rev-vdW-DF2 predicts that the reaction Ru(dmpd)* → Ru* + dmpd* on Ru(0001) (dmpd: 2,4-dimethylpentadienyl) (remark: this method missed its lab check; the barrier may be too low, as DFT didn't follow the whole path) has an ETS − EIS, with the adsorbed reactant as initial state of 0.73 eV.
r2SCAN+rVV10//rev-vdW-DF2 gives the reaction CO* → C* + O* on Rh(111) precovered with 4.0 CHC per nm² (1.01 nm² cell) (remark: the same calculation in rev-vdW-DF2 missed its lab check on clean surfaces' barriers; the surface itself rearranges; the barrier may be too high, as the path starts above the reactants' lowest state; the layer rearranges into a higher form than its reference, and a lower one may exist; the slab's lower magnetic state isn't used) an ETS − EIS, with the adsorbed reactant as initial state of 3.68 eV.
r2SCAN+rVV10//rev-vdW-DF2 gives the reaction Mo(N(CH3)2)4* → Mo(N(CH3)2)3* + N(CH3)2* on Si-terminated tetragonal MoSi2(112) precovered with 6.1 Cl per nm² (lateral cell area: 1.65 nm²) (remark: the same calculation in rev-vdW-DF2 missed its lab check on clean surfaces' barriers; the surface itself rearranges; includes a transfer of charge that depends on the cell, and is probably overstated; the layer rearranges into a higher form than its reference, and a lower one may exist; the search may have missed a lower arrangement of the layer; may include a further rebuilding of the surface) an ETS − EIS, with the adsorbed reactant as initial state of 1.84 eV.
RPBE//rev-vdW-DF2 gives the reaction MoCp(NO)* → Mo(Cp)* + NO* on Mo(321) (remark: a lower path, on which other bonds change too, may exist) an ETS − EIS, with the adsorbed reactant as initial state of 0.13 eV.